* amorphous InGaZnO4 of low density (5.53 g/cm³), O atom (neighbours Ga at 1.89 Å (which has 4 O), Zn at 1.99 Å (4 O), Ga at 2.10 Å (4 O), In at 2.25 Å (5 O); 2.25 Å from the defect) at an O vacancy (charge +1; the missing O was bonded to 1 In, 1 Ga and 2 Zn; nearest metals Ga at 1.8 Å, Zn at 2.0 Å, In at 2.3 Å, Zn at 2.6 Å and Ga at 3.5 Å): LAK on r2SCAN geometries (remark: not checked against measurements; a learned potential made the glass; this form is never the stable one in HSE06) contact hyperfine parameter for O-17 -70.7 MHz, ¹⁷O hyperfine coupling A<sub>xx</sub> (smallest-magnitude principal value) -62.4 MHz, ¹⁷O hyperfine principal value (intermediate in magnitude) -62.7 MHz, largest-magnitude ¹⁷O A-tensor principal component -87.0 MHz
* indium zinc oxide (amorphous, 1 In per 3 Zn), O atom (neighbours Zn at 1.98 Å (which has 4 O), Zn at 2.07 Å (5 O), Zn at 2.08 Å (4 O), In at 2.22 Å (5 O); H at 2.21 Å; 2.21 Å from the defect) at interstitial H (charge 0; as H on metal; nearest metals Zn at 1.7 Å, Zn at 2.0 Å, Zn at 2.2 Å, Zn at 2.7 Å and Zn at 2.8 Å): r2SCAN meta-GGA (remark: a learned potential made the glass; the structure isn't a minimum in HSE06; this form is never the stable one in HSE06) contact hyperfine parameter for O-17 -62.0 MHz, ¹⁷O hyperfine coupling A<sub>xx</sub> (smallest-magnitude principal value) -34.0 MHz, ¹⁷O hyperfine principal value (intermediate in magnitude) -34.0 MHz, largest-magnitude ¹⁷O A-tensor principal component -118 MHz
* gallium zinc oxide (amorphous, 1 Ga per 5 Zn), O atom (neighbours Ga at 1.89 Å (which has 4 O), Zn at 1.98 Å (4 O), Zn at 2.03 Å (4 O), Zn at 2.10 Å (3 O); 3.37 Å from the defect) at an O vacancy (charge +1; the missing O was bonded to 4 Zn; nearest metals Zn at 1.8 Å, Zn at 2.3 Å, Zn at 2.5 Å, Zn at 2.7 Å and Zn at 3.1 Å): HSE06 on r2SCAN geometries (remark: not checked against measurements; a learned potential made the glass; it may ionize in a larger cell; this form is never the stable one in HSE06) contact hyperfine parameter for O-17 -92.0 MHz, ¹⁷O hyperfine coupling A<sub>xx</sub> (smallest-magnitude principal value) -87.0 MHz, ¹⁷O hyperfine principal value (intermediate in magnitude) -87.0 MHz, largest-magnitude ¹⁷O A-tensor principal component -103 MHz
* amorphous Ga-Zn oxide (Ga:Zn = 5:1), O atom (neighbours Ga at 1.87 Å (which has 5 O), Zn at 1.87 Å (4 O), Ga at 1.88 Å (3 O); 3.17 Å from the defect) at an O vacancy (charge +1; the missing O was bonded to 3 Ga; nearest metals Ga at 2.0 Å, Ga at 2.4 Å, Ga at 2.5 Å, Ga at 3.1 Å and Zn at 3.5 Å): r2SCAN meta-GGA (remark: not checked against measurements; a learned potential made the glass; this form is never the stable one in HSE06) contact hyperfine parameter for O-17 -63.6 MHz, ¹⁷O hyperfine coupling A<sub>xx</sub> (smallest-magnitude principal value) -49.5 MHz, ¹⁷O hyperfine principal value (intermediate in magnitude) -50.0 MHz, largest-magnitude ¹⁷O A-tensor principal component -91.2 MHz
* non-crystalline In–Ga–Zn oxide with [In]:[Ga]:[Zn] = 1:3:6, O atom (neighbours Ga at 1.86 Å (which has 3 O), Zn at 2.02 Å (4 O), Zn at 2.10 Å (4 O), Zn at 2.16 Å (5 O); 3.2 Å from the defect) at an O vacancy (charge +1; the missing O was bonded to 1 Ga and 2 Zn; nearest metals Zn at 1.6 Å, Ga at 1.8 Å, Zn at 2.4 Å, Zn at 2.6 Å and Ga at 2.8 Å): LAK on r2SCAN geometries (remark: not checked against measurements; a learned potential made the glass; this form is never the stable one in HSE06) contact hyperfine parameter for O-17 -31.0 MHz, ¹⁷O hyperfine coupling A<sub>xx</sub> (smallest-magnitude principal value) -19.7 MHz, ¹⁷O hyperfine principal value (intermediate in magnitude) -20.2 MHz, largest-magnitude ¹⁷O A-tensor principal component -53.2 MHz
* Ga<sub>2</sub>O<sub>3</sub> in the amorphous state, O atom (neighbours Ga at 1.85 Å (which has 4 O), Ga at 1.86 Å (5 O), Ga at 2.11 Å (6 O); 2.23 Å from the defect) at an O vacancy (charge +1; the missing O was bonded to 4 Ga; nearest metals Ga at 1.7 Å, Ga at 2.1 Å, Ga at 2.2 Å, Ga at 2.3 Å and Ga at 3.3 Å): HSE06 on r2SCAN geometries (remark: not checked against measurements; a learned potential made the glass; this form is never the stable one in HSE06) contact hyperfine parameter for O-17 -68.8 MHz, ¹⁷O hyperfine coupling A<sub>xx</sub> (smallest-magnitude principal value) -57.2 MHz, ¹⁷O hyperfine principal value (intermediate in magnitude) -57.9 MHz, largest-magnitude ¹⁷O A-tensor principal component -91.4 MHz
* non-crystalline In–Ga–Zn oxide with [In]:[Ga]:[Zn] = 4:2:3, O atom (neighbours Zn at 1.89 Å (which has 4 O), Zn at 2.00 Å (4 O), In at 2.11 Å (4 O), In at 2.35 Å (6 O); 3.77 Å from the defect) at an O vacancy holding one H (charge 0; as H on metal; the missing O was bonded to 2 In and 1 Zn; nearest metals In at 1.8 Å, Zn at 2.0 Å, In at 2.2 Å, In at 3.5 Å and Ga at 3.5 Å): r2SCAN meta-GGA (remark: not checked against measurements; a learned potential made the glass; it may ionize in a larger cell; this form is never the stable one in HSE06) contact hyperfine parameter for O-17 -60.8 MHz, ¹⁷O hyperfine coupling A<sub>xx</sub> (smallest-magnitude principal value) -49.5 MHz, ¹⁷O hyperfine principal value (intermediate in magnitude) -49.7 MHz, largest-magnitude ¹⁷O A-tensor principal component -83.4 MHz
* non-crystalline In–Ga–Zn oxide with [In]:[Ga]:[Zn] = 4:1:1, O atom (neighbours In at 2.13 Å (which has 5 O), In at 2.22 Å (5 O), In at 2.29 Å (5 O), In at 2.32 Å (5 O); 2.49 Å from the defect) at an O vacancy (charge +1; the missing O was bonded to 2 In and 1 Ga; nearest metals In at 1.9 Å, In at 2.0 Å, Ga at 2.8 Å, In at 3.2 Å and In at 4.0 Å): r2SCAN meta-GGA (remark: not checked against measurements; a learned potential made the glass; it may ionize in a larger cell; this form is never the stable one in HSE06) contact hyperfine parameter for O-17 -64.6 MHz, ¹⁷O hyperfine coupling A<sub>xx</sub> (smallest-magnitude principal value) -58.0 MHz, ¹⁷O hyperfine principal value (intermediate in magnitude) -58.2 MHz, largest-magnitude ¹⁷O A-tensor principal component -77.4 MHz
* gallium zinc oxide (amorphous, 2 Ga per 1 Zn), O atom (neighbours Ga at 1.84 Å (which has 4 O), Ga at 1.85 Å (3 O), Zn at 1.97 Å (4 O); 2.59 Å from the defect) at an O vacancy (charge +1; the missing O was bonded to 2 Ga and 1 Zn; nearest metals Ga at 1.8 Å, Zn at 2.4 Å, Ga at 3.0 Å, Ga at 3.1 Å and Ga at 3.2 Å): r2SCAN meta-GGA (remark: not checked against measurements; a learned potential made the glass; this form is never the stable one in HSE06) contact hyperfine parameter for O-17 -62.2 MHz, ¹⁷O hyperfine coupling A<sub>xx</sub> (smallest-magnitude principal value) -49.7 MHz, ¹⁷O hyperfine principal value (intermediate in magnitude) -50.4 MHz, largest-magnitude ¹⁷O A-tensor principal component -86.5 MHz
* gallium zinc oxide (amorphous, 1 Ga per 1 Zn), O atom (neighbours Ga at 1.90 Å (which has 4 O), Zn at 1.99 Å (4 O), Zn at 2.00 Å (4 O), Zn at 2.04 Å (3 O); 3.24 Å from the defect) at an O vacancy holding one H (charge 0; as H on metal; the missing O was bonded to 1 Ga and 2 Zn; nearest metals Ga at 1.6 Å, Zn at 1.7 Å, Zn at 2.3 Å, Ga at 3.2 Å and Ga at 3.4 Å): r2SCAN meta-GGA (remark: not checked against measurements; a learned potential made the glass; this form is never the stable one in HSE06) contact hyperfine parameter for O-17 -28.7 MHz, ¹⁷O hyperfine coupling A<sub>xx</sub> (smallest-magnitude principal value) -20.5 MHz, ¹⁷O hyperfine principal value (intermediate in magnitude) -20.5 MHz, largest-magnitude ¹⁷O A-tensor principal component -45.2 MHz
* non-crystalline In–Ga–Zn oxide with [In]:[Ga]:[Zn] = 3:1:1, O atom (neighbours In at 2.09 Å (which has 4 O), In at 2.21 Å (6 O), In at 2.26 Å (6 O), In at 2.27 Å (4 O); 2.47 Å from the defect) at an O vacancy (charge +1; the missing O was bonded to 2 In and 2 Zn; nearest metals Zn at 1.7 Å, In at 2.1 Å, Zn at 2.3 Å, In at 2.4 Å and In at 3.8 Å): LAK on r2SCAN geometries (remark: not checked against measurements; a learned potential made the glass; it may ionize in a larger cell; this form is never the stable one in HSE06) contact hyperfine parameter for O-17 -82.0 MHz, ¹⁷O hyperfine coupling A<sub>xx</sub> (smallest-magnitude principal value) -70.0 MHz, ¹⁷O hyperfine principal value (intermediate in magnitude) -70.0 MHz, largest-magnitude ¹⁷O A-tensor principal component -106 MHz
* non-crystalline In–Ga–Zn oxide with [In]:[Ga]:[Zn] = 1:4:1, O atom (neighbours Ga at 1.83 Å (which has 3 O), Ga at 1.86 Å (4 O), Zn at 1.98 Å (4 O); 3.03 Å from the defect) at an O vacancy holding two H (charge +1; as H2; the missing O was bonded to 3 Ga; nearest metals Ga at 1.9 Å, Ga at 2.4 Å, Ga at 2.8 Å, Ga at 3.0 Å and Ga at 3.2 Å): LAK on r2SCAN geometries (remark: not checked against measurements; a learned potential made the glass; this form is never the stable one in HSE06) contact hyperfine parameter for O-17 -61.9 MHz, ¹⁷O hyperfine coupling A<sub>xx</sub> (smallest-magnitude principal value) -50.8 MHz, ¹⁷O hyperfine principal value (intermediate in magnitude) -51.3 MHz, largest-magnitude ¹⁷O A-tensor principal component -83.6 MHz
* non-crystalline In–Ga–Zn oxide with [In]:[Ga]:[Zn] = 1:1:2, O atom (neighbours In at 2.13 Å (which has 4 O), In at 2.28 Å (6 O), In at 2.31 Å (6 O), In at 2.35 Å (5 O); 2.76 Å from the defect) at an O vacancy (charge +1; the missing O was bonded to 2 In and 2 Zn; nearest metals Zn at 2.0 Å, In at 2.1 Å, In at 2.3 Å, Zn at 2.4 Å and In at 3.2 Å): r2SCAN meta-GGA (remark: not checked against measurements; a learned potential made the glass; this form is never the stable one in HSE06) contact hyperfine parameter for O-17 -57.6 MHz, ¹⁷O hyperfine coupling A<sub>xx</sub> (smallest-magnitude principal value) -47.8 MHz, ¹⁷O hyperfine principal value (intermediate in magnitude) -48.5 MHz, largest-magnitude ¹⁷O A-tensor principal component -76.4 MHz
* indium gallium oxide (amorphous, 1 In per 5 Ga), O atom (neighbours Ga at 1.89 Å (which has 3 O), Ga at 1.91 Å (5 O), In at 2.04 Å (6 O); 3.63 Å from the defect) at an O vacancy holding one H (charge 0; as H on metal; the missing O was bonded to 3 Ga; nearest metals Ga at 1.9 Å, Ga at 1.9 Å, Ga at 2.0 Å, Ga at 3.1 Å and Ga at 3.6 Å): LAK on r2SCAN geometries (remark: not checked against measurements; a learned potential made the glass; this form is never the stable one in HSE06) contact hyperfine parameter for O-17 -67.2 MHz, ¹⁷O hyperfine coupling A<sub>xx</sub> (smallest-magnitude principal value) -56.5 MHz, ¹⁷O hyperfine principal value (intermediate in magnitude) -56.8 MHz, largest-magnitude ¹⁷O A-tensor principal component -88.2 MHz
* non-crystalline In–Ga–Zn oxide with [In]:[Ga]:[Zn] = 1:2:1, O atom (neighbours Ga at 1.85 Å (which has 4 O), In at 2.03 Å (4 O), In at 2.13 Å (5 O); 5.2 Å from the defect) at an O vacancy holding one H (charge 0; as H on metal; the missing O was bonded to 1 In and 2 Ga; nearest metals Ga at 1.9 Å, In at 2.1 Å, Ga at 2.6 Å, Zn at 2.7 Å and In at 3.3 Å): HSE06 on r2SCAN geometries (remark: not checked against measurements; a learned potential made the glass; this form is never the stable one in HSE06) contact hyperfine parameter for O-17 -23.0 MHz, ¹⁷O hyperfine coupling A<sub>xx</sub> (smallest-magnitude principal value) -15.3 MHz, ¹⁷O hyperfine principal value (intermediate in magnitude) -15.6 MHz, largest-magnitude ¹⁷O A-tensor principal component -38.0 MHz
* indium zinc oxide (amorphous, 1 In per 5 Zn), O atom (neighbours Zn at 1.97 Å (which has 4 O), Zn at 2.02 Å (4 O), Zn at 2.04 Å (4 O), Zn at 2.12 Å (3 O); 2.35 Å from the defect) with the most spin in its sphere at an O vacancy holding two H (charge +1; as two H on metals; the missing O was bonded to 4 Zn; nearest metals Zn at 1.8 Å, Zn at 1.9 Å, Zn at 2.3 Å, Zn at 2.4 Å and Zn at 3.1 Å): HSE06 on r2SCAN geometries (remark: a learned potential made the glass; the structure isn't a minimum in HSE06; this form is never the stable one in HSE06) contact hyperfine parameter for O-17 -36.0 MHz, ¹⁷O hyperfine coupling A<sub>xx</sub> (smallest-magnitude principal value) -1.0 MHz, ¹⁷O hyperfine principal value (intermediate in magnitude) -2.0 MHz, largest-magnitude ¹⁷O A-tensor principal component -105 MHz